Relaxed structures from a DFT study of Ir(CH2CHCH2)(CO)3 adsorbed on Ir(111) precovered with 3.1 CH2CHCH2 per nm²

They can include metastable forms and reference structures, such as a clean host or a free molecule. Learned potentials proposed many of the starting structures, and made any amorphous part.

A slab (C21H30Ir151O3), relaxed in rev-vdW-DF2 with the first 100 atoms held:
205
Lattice="13.643 0 0 -6.8215 11.8152 0 0 0 30" pbc="T T F"
Ir 1.364 0.788 6
Ir 4.093 0.788 6
Ir 6.821 0.788 6
Ir 9.55 0.788 6
Ir 12.279 0.788 6
Ir 0 3.151 6
Ir 2.729 3.151 6
Ir 5.457 3.151 6
Ir 8.186 3.151 6
Ir 10.914 3.151 6
Ir -1.364 5.514 6
Ir 1.364 5.514 6
Ir 4.093 5.514 6
Ir 6.822 5.514 6
Ir 9.55 5.514 6
Ir -2.729 7.877 6
Ir 0 7.877 6
Ir 2.729 7.877 6
Ir 5.457 7.877 6
Ir 8.186 7.877 6
Ir -4.093 10.24 6
Ir -1.364 10.24 6
Ir 1.364 10.24 6
Ir 4.093 10.24 6
Ir 6.822 10.24 6
Ir 0 0 8.228
Ir 2.729 0 8.228
Ir 5.457 0 8.228
Ir 8.186 0 8.228
Ir 10.914 0 8.228
Ir -1.364 2.363 8.228
Ir 1.364 2.363 8.228
Ir 4.093 2.363 8.228
Ir 6.822 2.363 8.228
Ir 9.55 2.363 8.228
Ir -2.729 4.726 8.228
Ir 0 4.726 8.228
Ir 2.729 4.726 8.228
Ir 5.457 4.726 8.228
Ir 8.186 4.726 8.228
Ir -4.093 7.089 8.228
Ir -1.364 7.089 8.228
Ir 1.364 7.089 8.228
Ir 4.093 7.089 8.228
Ir 6.821 7.089 8.228
Ir -5.457 9.452 8.228
Ir -2.729 9.452 8.228
Ir 0 9.452 8.228
Ir 2.729 9.452 8.228
Ir 5.457 9.452 8.228
Ir 0 1.575 10.456
Ir 2.729 1.575 10.456
Ir 5.457 1.575 10.456
Ir 8.186 1.575 10.456
Ir 10.914 1.575 10.456
Ir -1.364 3.938 10.456
Ir 1.364 3.938 10.456
Ir 4.093 3.938 10.456
Ir 6.822 3.938 10.456
Ir 9.55 3.938 10.456
Ir -2.729 6.301 10.456
Ir 0 6.301 10.456
Ir 2.729 6.301 10.456
Ir 5.457 6.301 10.456
Ir 8.186 6.301 10.456
Ir -4.093 8.665 10.456
Ir -1.364 8.665 10.456
Ir 1.364 8.665 10.456
Ir 4.093 8.665 10.456
Ir 6.821 8.665 10.456
Ir -5.457 11.027 10.456
Ir -2.729 11.027 10.456
Ir 0 11.027 10.456
Ir 2.729 11.027 10.456
Ir 5.457 11.027 10.456
Ir 1.364 0.788 12.684
Ir 4.093 0.788 12.684
Ir 6.821 0.788 12.684
Ir 9.55 0.788 12.684
Ir 12.279 0.788 12.684
Ir 0 3.151 12.684
Ir 2.729 3.151 12.684
Ir 5.457 3.151 12.684
Ir 8.186 3.151 12.684
Ir 10.914 3.151 12.684
Ir -1.364 5.514 12.684
Ir 1.364 5.514 12.684
Ir 4.093 5.514 12.684
Ir 6.822 5.514 12.684
Ir 9.55 5.514 12.684
Ir -2.729 7.877 12.684
Ir 0 7.877 12.684
Ir 2.729 7.877 12.684
Ir 5.457 7.877 12.684
Ir 8.186 7.877 12.684
Ir -4.093 10.24 12.684
Ir -1.364 10.24 12.684
Ir 1.364 10.24 12.684
Ir 4.093 10.24 12.684
Ir 6.822 10.24 12.684
Ir 2.744 0.001 14.911
Ir 5.454 0.007 14.938
Ir 8.188 0.006 14.901
Ir 10.925 0.001 14.937
Ir -1.365 2.373 14.888
Ir 1.369 2.368 14.902
Ir 4.09 2.357 14.914
Ir 6.811 2.369 14.903
Ir 9.562 2.377 14.909
Ir -2.723 4.724 14.891
Ir 2.698 4.721 14.927
Ir 5.454 4.706 14.905
Ir 8.168 4.717 14.919
Ir -4.095 7.113 14.893
Ir -1.349 7.086 14.897
Ir 4.069 7.094 14.914
Ir 6.818 7.093 14.88
Ir 8.186 9.44 14.907
Ir -2.737 9.466 14.909
Ir 0.008 9.462 14.889
Ir 2.716 9.463 14.914
Ir 5.452 9.461 14.9
Ir 6.811 11.805 14.911
Ir 0.018 4.725 14.97
Ir 1.359 7.072 14.952
Ir -0.007 1.57 17.018
Ir 8.193 1.597 17.028
Ir -2.745 6.326 17.013
Ir 5.471 6.303 17.024
Ir 8.179 6.321 17.036
Ir -1.365 8.668 17.016
Ir 4.078 8.672 17.048
Ir -5.474 11.026 17.026
Ir 2.706 1.556 17.128
Ir 10.931 1.594 17.147
Ir -1.418 3.918 17.143
Ir 4.075 3.927 17.052
Ir 9.548 3.988 17.134
Ir 6.814 8.625 17.148
Ir 1.336 8.696 17.142
Ir -2.698 11.012 17.149
Ir 0.035 11.031 17.147
Ir 2.715 11.075 17.135
Ir 5.468 1.598 17.151
Ir 2.808 6.316 17.241
Ir 5.46 11.03 17.215
Ir 6.819 3.972 17.287
Ir -0.068 6.329 17.284
Ir -4.098 8.666 17.27
Ir 1.394 3.855 17.37
C -0.579 6.348 19.144
C 0.804 10.624 19.149
C 2.279 1.585 19.186
C 5.717 1.987 19.238
C 11.334 2.087 19.187
C 11.444 3.567 19.165
C 10.104 4.218 19.18
C 3.142 6.474 19.178
C 0.929 9.144 19.196
C -2.759 10.611 19.239
C 2.142 11.274 19.177
C 6.819 2.965 19.276
C 6.483 8.652 19.265
C 5.377 9.584 19.251
C -3.946 9.749 19.281
C 1.485 2.838 19.387
C 6.63 4.372 19.407
C -3.9 8.332 19.399
H 4.362 9.172 19.375
C 5.54 10.995 19.368
H 8.932 0.51 19.494
H 1.707 0.688 19.472
H 12.261 1.61 19.523
H 7.816 2.564 19.495
H 10.129 5.271 19.491
Ir 1.362 5.541 19.521
H -4.895 10.262 19.484
H 4.789 2.423 19.626
H 0.424 2.632 19.59
H 6.21 7.65 19.612
H 0.018 8.65 19.553
H -1.85 10.088 19.565
H 5.953 1.045 19.748
H 3.223 1.6 19.742
H 5.638 4.749 19.672
H -2.944 7.876 19.654
H 6.514 11.344 19.732
H 10.481 1.715 19.782
H 9.371 3.668 19.795
H -1.433 4.006 19.825
H 7.459 4.983 19.773
H 8.877 7.793 19.789
H 1.797 8.791 19.778
H 7.361 9.046 19.782
H 2.872 10.722 19.793
H 0.027 11.071 19.796
H -2.882 11.558 19.775
H 4.696 11.551 19.77
O -1.4 6.535 19.984
O 3.938 6.854 19.984
C 2.047 3.785 20.388
H 3.149 3.791 20.408
C 1.236 6.267 21.229
H 1.661 3.627 21.407
O 1.176 6.711 22.298

A slab (C21H30Ir151O3), relaxed in rev-vdW-DF2 with the first 100 atoms held:
205
Lattice="13.643 0 0 -6.8215 11.8152 0 0 0 30" pbc="T T F"
Ir 1.364 0.788 6
Ir 4.093 0.788 6
Ir 6.821 0.788 6
Ir 9.55 0.788 6
Ir 12.279 0.788 6
Ir 0 3.151 6
Ir 2.729 3.151 6
Ir 5.457 3.151 6
Ir 8.186 3.151 6
Ir 10.914 3.151 6
Ir -1.364 5.514 6
Ir 1.364 5.514 6
Ir 4.093 5.514 6
Ir 6.822 5.514 6
Ir 9.55 5.514 6
Ir -2.729 7.877 6
Ir 0 7.877 6
Ir 2.729 7.877 6
Ir 5.457 7.877 6
Ir 8.186 7.877 6
Ir -4.093 10.24 6
Ir -1.364 10.24 6
Ir 1.364 10.24 6
Ir 4.093 10.24 6
Ir 6.822 10.24 6
Ir 0 0 8.228
Ir 2.729 0 8.228
Ir 5.457 0 8.228
Ir 8.186 0 8.228
Ir 10.914 0 8.228
Ir -1.364 2.363 8.228
Ir 1.364 2.363 8.228
Ir 4.093 2.363 8.228
Ir 6.822 2.363 8.228
Ir 9.55 2.363 8.228
Ir -2.729 4.726 8.228
Ir 0 4.726 8.228
Ir 2.729 4.726 8.228
Ir 5.457 4.726 8.228
Ir 8.186 4.726 8.228
Ir -4.093 7.089 8.228
Ir -1.364 7.089 8.228
Ir 1.364 7.089 8.228
Ir 4.093 7.089 8.228
Ir 6.821 7.089 8.228
Ir -5.457 9.452 8.228
Ir -2.729 9.452 8.228
Ir 0 9.452 8.228
Ir 2.729 9.452 8.228
Ir 5.457 9.452 8.228
Ir 0 1.575 10.456
Ir 2.729 1.575 10.456
Ir 5.457 1.575 10.456
Ir 8.186 1.575 10.456
Ir 10.914 1.575 10.456
Ir -1.364 3.938 10.456
Ir 1.364 3.938 10.456
Ir 4.093 3.938 10.456
Ir 6.822 3.938 10.456
Ir 9.55 3.938 10.456
Ir -2.729 6.301 10.456
Ir 0 6.301 10.456
Ir 2.729 6.301 10.456
Ir 5.457 6.301 10.456
Ir 8.186 6.301 10.456
Ir -4.093 8.665 10.456
Ir -1.364 8.665 10.456
Ir 1.364 8.665 10.456
Ir 4.093 8.665 10.456
Ir 6.821 8.665 10.456
Ir -5.457 11.027 10.456
Ir -2.729 11.027 10.456
Ir 0 11.027 10.456
Ir 2.729 11.027 10.456
Ir 5.457 11.027 10.456
Ir 1.364 0.788 12.684
Ir 4.093 0.788 12.684
Ir 6.821 0.788 12.684
Ir 9.55 0.788 12.684
Ir 12.279 0.788 12.684
Ir 0 3.151 12.684
Ir 2.729 3.151 12.684
Ir 5.457 3.151 12.684
Ir 8.186 3.151 12.684
Ir 10.914 3.151 12.684
Ir -1.364 5.514 12.684
Ir 1.364 5.514 12.684
Ir 4.093 5.514 12.684
Ir 6.822 5.514 12.684
Ir 9.55 5.514 12.684
Ir -2.729 7.877 12.684
Ir 0 7.877 12.684
Ir 2.729 7.877 12.684
Ir 5.457 7.877 12.684
Ir 8.186 7.877 12.684
Ir -4.093 10.24 12.684
Ir -1.364 10.24 12.684
Ir 1.364 10.24 12.684
Ir 4.093 10.24 12.684
Ir 6.822 10.24 12.684
Ir 2.761 0.006 14.939
Ir 5.447 0.019 14.933
Ir -1.368 2.371 14.887
Ir 1.37 2.382 14.904
Ir 4.089 2.352 14.907
Ir 6.816 2.375 14.925
Ir 9.556 2.37 14.905
Ir 2.714 4.724 14.937
Ir 5.455 4.725 14.898
Ir 8.168 4.727 14.947
Ir 10.914 4.719 14.894
Ir -1.348 7.092 14.922
Ir 1.366 7.073 14.892
Ir 4.086 7.096 14.92
Ir 6.83 7.098 14.893
Ir 9.544 7.083 14.883
Ir 0.002 9.444 14.888
Ir 5.455 9.433 14.92
Ir 8.182 9.448 14.879
Ir -2.714 9.469 14.905
Ir 2.723 9.452 14.925
Ir -6.82 11.81 14.874
Ir 1.375 11.81 14.911
Ir 4.073 11.803 14.907
Ir 0 4.722 14.963
Ir -0.003 1.554 17.013
Ir 8.208 1.574 17.046
Ir 4.089 3.918 17.047
Ir -2.764 6.319 17.02
Ir 5.492 6.324 17.019
Ir -4.096 8.671 17.01
Ir -5.471 11.039 17.036
Ir 0.022 11.025 17.032
Ir 5.49 11.048 17.025
Ir 10.929 1.539 17.123
Ir 9.547 3.943 17.141
Ir 1.334 8.625 17.053
Ir -1.369 8.667 17.142
Ir 2.691 1.603 17.167
Ir 5.483 1.561 17.179
Ir -1.427 3.873 17.158
Ir 6.843 3.97 17.171
Ir -0.138 6.285 17.223
Ir 2.866 6.291 17.22
Ir 8.213 6.346 17.161
Ir 4.083 8.675 17.17
Ir 1.355 3.92 17.284
Ir 6.835 8.704 17.297
Ir -2.751 11.018 17.291
Ir 2.695 11.019 17.289
C 11.345 1.859 19.179
C 2.267 1.955 19.231
C 11.441 3.343 19.169
C 10.092 3.965 19.198
C 3.383 6.014 19.171
C -0.657 6.065 19.211
C 8.226 6.889 19.234
C -1.42 8.971 19.245
C 3.755 9.05 19.249
C 5.72 1.677 19.306
C 1.303 3.095 19.343
C 5.584 3.103 19.265
C 6.691 4.005 19.304
C 7.044 7.767 19.315
C -1.754 10.39 19.286
C 3.509 10.5 19.291
H 0.27 2.727 19.389
H 4.581 3.532 19.395
Ir 1.364 5.962 19.362
C 7.11 9.187 19.392
C -3.099 10.832 19.404
C 2.2 11.055 19.397
H 12.267 1.35 19.498
H 9.164 7.405 19.492
H -0.943 11.09 19.502
H 4.361 11.145 19.531
H 1.819 1.024 19.612
H 6.714 1.328 19.615
H 6.431 5.005 19.65
H 10.083 4.986 19.588
H 6.101 7.282 19.584
H 2.869 8.488 19.561
H -5.57 9.655 19.596
H 1.376 10.379 19.648
H 9.367 3.332 19.733
H 7.606 3.601 19.743
H -2.196 8.328 19.673
H -0.435 8.739 19.667
H -3.826 10.055 19.652
H 8.9 0.258 19.776
H 4.907 1.147 19.801
H 10.49 1.489 19.768
H 3.203 2.163 19.767
H -1.445 3.786 19.833
H 8.138 5.968 19.819
H 4.625 8.723 19.827
H 6.266 9.747 19.795
O 4.346 5.981 19.877
O -1.621 6.151 19.901
H -3.319 11.792 19.866
C 1.53 4.12 20.405
H 2.531 4.067 20.858
C 1.362 6.922 20.955
H 0.766 4.091 21.195
O 1.352 7.563 21.922

A slab (C21H30Ir151O3), relaxed in rev-vdW-DF2 with the first 100 atoms held:
205
Lattice="13.643 0 0 -6.8215 11.8152 0 0 0 30" pbc="T T F"
Ir 1.364 0.788 6
Ir 4.093 0.788 6
Ir 6.821 0.788 6
Ir 9.55 0.788 6
Ir 12.279 0.788 6
Ir 0 3.151 6
Ir 2.729 3.151 6
Ir 5.457 3.151 6
Ir 8.186 3.151 6
Ir 10.914 3.151 6
Ir -1.364 5.514 6
Ir 1.364 5.514 6
Ir 4.093 5.514 6
Ir 6.822 5.514 6
Ir 9.55 5.514 6
Ir -2.729 7.877 6
Ir 0 7.877 6
Ir 2.729 7.877 6
Ir 5.457 7.877 6
Ir 8.186 7.877 6
Ir -4.093 10.24 6
Ir -1.364 10.24 6
Ir 1.364 10.24 6
Ir 4.093 10.24 6
Ir 6.822 10.24 6
Ir 0 0 8.228
Ir 2.729 0 8.228
Ir 5.457 0 8.228
Ir 8.186 0 8.228
Ir 10.914 0 8.228
Ir -1.364 2.363 8.228
Ir 1.364 2.363 8.228
Ir 4.093 2.363 8.228
Ir 6.822 2.363 8.228
Ir 9.55 2.363 8.228
Ir -2.729 4.726 8.228
Ir 0 4.726 8.228
Ir 2.729 4.726 8.228
Ir 5.457 4.726 8.228
Ir 8.186 4.726 8.228
Ir -4.093 7.089 8.228
Ir -1.364 7.089 8.228
Ir 1.364 7.089 8.228
Ir 4.093 7.089 8.228
Ir 6.821 7.089 8.228
Ir -5.457 9.452 8.228
Ir -2.729 9.452 8.228
Ir 0 9.452 8.228
Ir 2.729 9.452 8.228
Ir 5.457 9.452 8.228
Ir 0 1.575 10.456
Ir 2.729 1.575 10.456
Ir 5.457 1.575 10.456
Ir 8.186 1.575 10.456
Ir 10.914 1.575 10.456
Ir -1.364 3.938 10.456
Ir 1.364 3.938 10.456
Ir 4.093 3.938 10.456
Ir 6.822 3.938 10.456
Ir 9.55 3.938 10.456
Ir -2.729 6.301 10.456
Ir 0 6.301 10.456
Ir 2.729 6.301 10.456
Ir 5.457 6.301 10.456
Ir 8.186 6.301 10.456
Ir -4.093 8.665 10.456
Ir -1.364 8.665 10.456
Ir 1.364 8.665 10.456
Ir 4.093 8.665 10.456
Ir 6.821 8.665 10.456
Ir -5.457 11.027 10.456
Ir -2.729 11.027 10.456
Ir 0 11.027 10.456
Ir 2.729 11.027 10.456
Ir 5.457 11.027 10.456
Ir 1.364 0.788 12.684
Ir 4.093 0.788 12.684
Ir 6.821 0.788 12.684
Ir 9.55 0.788 12.684
Ir 12.279 0.788 12.684
Ir 0 3.151 12.684
Ir 2.729 3.151 12.684
Ir 5.457 3.151 12.684
Ir 8.186 3.151 12.684
Ir 10.914 3.151 12.684
Ir -1.364 5.514 12.684
Ir 1.364 5.514 12.684
Ir 4.093 5.514 12.684
Ir 6.822 5.514 12.684
Ir 9.55 5.514 12.684
Ir -2.729 7.877 12.684
Ir 0 7.877 12.684
Ir 2.729 7.877 12.684
Ir 5.457 7.877 12.684
Ir 8.186 7.877 12.684
Ir -4.093 10.24 12.684
Ir -1.364 10.24 12.684
Ir 1.364 10.24 12.684
Ir 4.093 10.24 12.684
Ir 6.822 10.24 12.684
Ir 0.003 0.014 14.949
Ir 2.721 0.013 14.895
Ir 5.474 0.005 14.946
Ir 9.551 2.348 14.9
Ir -1.351 2.362 14.911
Ir 1.368 2.361 14.914
Ir 4.108 2.364 14.926
Ir -2.719 4.718 14.89
Ir -0.008 4.723 14.905
Ir 2.739 4.731 14.908
Ir 5.457 4.722 14.942
Ir 8.167 4.718 14.886
Ir -1.358 7.084 14.876
Ir 1.363 7.082 14.914
Ir 4.103 7.071 14.926
Ir 6.815 7.092 14.883
Ir 9.536 7.112 14.919
Ir -5.448 9.468 14.908
Ir -2.739 9.454 14.878
Ir 0.016 9.46 14.914
Ir 2.712 9.463 14.909
Ir 5.449 9.472 14.881
Ir 1.368 11.812 14.929
Ir 4.086 11.808 14.917
Ir 6.831 2.358 14.976
Ir 10.913 1.572 17.045
Ir 1.343 3.98 17.029
Ir 9.554 3.979 17.023
Ir -2.744 6.298 17.041
Ir 8.199 6.323 17.047
Ir -1.412 8.629 17.014
Ir 4.097 8.666 17.013
Ir 6.805 8.676 17.024
Ir -2.754 11.014 17.021
Ir 2.736 1.587 17.133
Ir 4.03 3.956 17.141
Ir -0.061 6.308 17.144
Ir 2.734 6.315 17.147
Ir 1.348 8.613 17.139
Ir 5.433 1.541 17.184
Ir 0.012 1.594 17.162
Ir 8.237 1.669 17.227
Ir 6.814 3.941 17.158
Ir -1.399 3.965 17.191
Ir 5.455 6.349 17.208
Ir -0.093 10.928 17.244
Ir -5.465 11.016 17.158
Ir 5.431 11.015 17.155
Ir -4.101 8.645 17.293
Ir 2.76 10.978 17.272
C 3.376 2.039 19.142
C 3.394 3.527 19.136
C 4.738 1.445 19.205
C 8.908 1.886 19.16
C 6.788 5.721 19.187
H 7.759 6.252 19.247
C 2.505 6.897 19.183
C 0.052 6.953 19.171
C 1.298 7.763 19.152
C -0.275 10.448 19.221
C -5.197 10.7 19.248
C 4.97 10.849 19.215
C 0.029 1.842 19.299
C -1.243 2.504 19.296
C -1.405 3.92 19.346
C 6.851 4.281 19.265
C 5.591 6.48 19.348
H 3.423 9.358 19.281
C -4.062 9.768 19.271
C 3.531 10.455 19.302
Ir 7.942 0.123 19.382
H 11.501 1.889 19.414
H 2.4 3.959 19.358
C -4.201 8.36 19.429
H 3.39 7.428 19.545
H -0.84 7.512 19.483
H -3.069 10.188 19.462
H 4.727 0.414 19.577
H 0.859 2.475 19.623
H 5.625 10.072 19.646
H 0.05 0.847 19.747
H 5.986 3.819 19.747
H 7.797 3.928 19.673
H -2.365 4.29 19.713
H -0.538 4.464 19.724
H 5.697 7.523 19.665
H 7.531 10.265 19.668
H -4.958 11.656 19.726
H 5.155 11.799 19.73
H 2.631 1.568 19.805
H 5.453 2.034 19.795
H 4.124 3.986 19.825
H 2.368 5.968 19.763
H 4.76 5.951 19.819
H 0.154 6.05 19.792
H -3.35 7.784 19.801
H 8.464 7.997 19.757
H 1.319 8.642 19.815
O 9.43 2.7 19.864
O -0.967 9.793 19.937
C 2.716 11.028 20.415
C 7.237 0.644 21.018
H 3.258 11.792 20.992
H 2.317 10.266 21.099
O 6.806 0.973 22.043

A slab (C21H30Ir151O3), relaxed in rev-vdW-DF2 with the first 100 atoms held:
205
Lattice="13.643 0 0 -6.8215 11.8152 0 0 0 30" pbc="T T F"
Ir 1.364 0.788 6
Ir 4.093 0.788 6
Ir 6.821 0.788 6
Ir 9.55 0.788 6
Ir 12.279 0.788 6
Ir 0 3.151 6
Ir 2.729 3.151 6
Ir 5.457 3.151 6
Ir 8.186 3.151 6
Ir 10.914 3.151 6
Ir -1.364 5.514 6
Ir 1.364 5.514 6
Ir 4.093 5.514 6
Ir 6.822 5.514 6
Ir 9.55 5.514 6
Ir -2.729 7.877 6
Ir 0 7.877 6
Ir 2.729 7.877 6
Ir 5.457 7.877 6
Ir 8.186 7.877 6
Ir -4.093 10.24 6
Ir -1.364 10.24 6
Ir 1.364 10.24 6
Ir 4.093 10.24 6
Ir 6.822 10.24 6
Ir 0 0 8.228
Ir 2.729 0 8.228
Ir 5.457 0 8.228
Ir 8.186 0 8.228
Ir 10.914 0 8.228
Ir -1.364 2.363 8.228
Ir 1.364 2.363 8.228
Ir 4.093 2.363 8.228
Ir 6.822 2.363 8.228
Ir 9.55 2.363 8.228
Ir -2.729 4.726 8.228
Ir 0 4.726 8.228
Ir 2.729 4.726 8.228
Ir 5.457 4.726 8.228
Ir 8.186 4.726 8.228
Ir -4.093 7.089 8.228
Ir -1.364 7.089 8.228
Ir 1.364 7.089 8.228
Ir 4.093 7.089 8.228
Ir 6.821 7.089 8.228
Ir -5.457 9.452 8.228
Ir -2.729 9.452 8.228
Ir 0 9.452 8.228
Ir 2.729 9.452 8.228
Ir 5.457 9.452 8.228
Ir 0 1.575 10.456
Ir 2.729 1.575 10.456
Ir 5.457 1.575 10.456
Ir 8.186 1.575 10.456
Ir 10.914 1.575 10.456
Ir -1.364 3.938 10.456
Ir 1.364 3.938 10.456
Ir 4.093 3.938 10.456
Ir 6.822 3.938 10.456
Ir 9.55 3.938 10.456
Ir -2.729 6.301 10.456
Ir 0 6.301 10.456
Ir 2.729 6.301 10.456
Ir 5.457 6.301 10.456
Ir 8.186 6.301 10.456
Ir -4.093 8.665 10.456
Ir -1.364 8.665 10.456
Ir 1.364 8.665 10.456
Ir 4.093 8.665 10.456
Ir 6.821 8.665 10.456
Ir -5.457 11.027 10.456
Ir -2.729 11.027 10.456
Ir 0 11.027 10.456
Ir 2.729 11.027 10.456
Ir 5.457 11.027 10.456
Ir 1.364 0.788 12.684
Ir 4.093 0.788 12.684
Ir 6.821 0.788 12.684
Ir 9.55 0.788 12.684
Ir 12.279 0.788 12.684
Ir 0 3.151 12.684
Ir 2.729 3.151 12.684
Ir 5.457 3.151 12.684
Ir 8.186 3.151 12.684
Ir 10.914 3.151 12.684
Ir -1.364 5.514 12.684
Ir 1.364 5.514 12.684
Ir 4.093 5.514 12.684
Ir 6.822 5.514 12.684
Ir 9.55 5.514 12.684
Ir -2.729 7.877 12.684
Ir 0 7.877 12.684
Ir 2.729 7.877 12.684
Ir 5.457 7.877 12.684
Ir 8.186 7.877 12.684
Ir -4.093 10.24 12.684
Ir -1.364 10.24 12.684
Ir 1.364 10.24 12.684
Ir 4.093 10.24 12.684
Ir 6.822 10.24 12.684
Ir 2.731 0.009 14.883
Ir 5.463 0.01 14.896
Ir 13.635 0.003 14.894
Ir 12.265 2.341 14.92
Ir 1.365 2.367 14.913
Ir 4.091 2.351 14.912
Ir 6.814 2.36 14.923
Ir 9.552 2.369 14.893
Ir -0.002 4.718 14.886
Ir 2.713 4.739 14.93
Ir 5.454 4.721 14.892
Ir 8.16 4.735 14.921
Ir 10.911 4.727 14.881
Ir -4.095 7.096 14.893
Ir -1.366 7.088 14.886
Ir 1.373 7.1 14.912
Ir 4.077 7.091 14.947
Ir 6.832 7.086 14.926
Ir -2.744 9.437 14.907
Ir 0.026 9.438 14.897
Ir 8.193 9.436 14.92
Ir 5.448 9.46 14.924
Ir 1.379 11.808 14.89
Ir 4.093 11.813 14.94
Ir 2.748 9.448 14.952
Ir 8.19 1.577 17.036
Ir -1.407 3.938 17.032
Ir 4.072 3.929 17.039
Ir 9.541 3.95 17.05
Ir 5.441 6.252 17.045
Ir -5.426 11.047 17.016
Ir -2.719 11.03 17.044
Ir 0.004 11.011 17.043
Ir 2.722 1.55 17.145
Ir 0.027 1.582 17.142
Ir 1.307 3.949 17.139
Ir -2.779 6.268 17.133
Ir -0.021 6.285 17.101
Ir -1.35 8.743 17.087
Ir 6.818 8.706 17.113
Ir 5.519 11.064 17.136
Ir 10.912 1.614 17.212
Ir 6.805 3.907 17.178
Ir 4.142 8.643 17.178
Ir 1.39 8.679 17.174
Ir 2.725 11.017 17.155
Ir 5.453 1.546 17.273
Ir 2.718 6.266 17.297
Ir 8.133 6.294 17.259
Ir -4.099 8.736 17.38
C -1.371 7.135 18.383
C 0.732 2.008 19.146
C 6.251 9.23 19.137
C 6.133 10.706 19.146
C 9.619 0.981 19.223
C 2.118 1.45 19.191
C 0.728 3.498 19.157
C 7.85 6.486 19.228
C 4.942 8.541 19.17
H 8.696 1.582 19.303
C 5.467 2.515 19.281
C 6.569 3.487 19.264
C 1.705 6.775 19.29
C 1.51 8.236 19.27
C -3.988 9.091 19.29
C 2.638 11.353 19.262
C 5.592 1.102 19.398
C 10.855 1.689 19.358
H -0.259 3.925 19.412
C 2.941 6.083 19.439
H 0.799 6.18 19.449
H 7.079 11.199 19.416
H 4.476 2.947 19.472
Ir -3.9 6.969 19.499
H 5.098 7.505 19.477
H 2.175 0.418 19.56
O -1.492 7.227 19.62
H 1.653 11.029 19.622
H 4.737 0.517 19.744
H 6.563 0.677 19.67
H 10.786 2.73 19.683
H 7.513 3.105 19.679
H 6.296 4.431 19.741
H 0.551 8.535 19.712
H 2.342 8.792 19.708
H 11.694 1.143 19.791
H -0.002 1.516 19.806
H 2.809 2.083 19.774
H 1.49 3.935 19.823
H 2.907 5.039 19.754
H 3.802 6.616 19.824
H 7.037 8.808 19.779
H 4.19 9.024 19.818
H 3.452 10.819 19.762
H 5.335 11.082 19.808
O 6.936 6.347 19.997
O -3.931 9.961 20.098
H 10.894 4.64 20.593
C 10.027 5.266 20.816
H 9.074 4.739 20.917
C -3.384 6.474 21.551
H 8.173 7.084 21.721
C 9.212 7.409 21.655
H -2.362 6.771 21.794
H -4.204 8.412 22.018
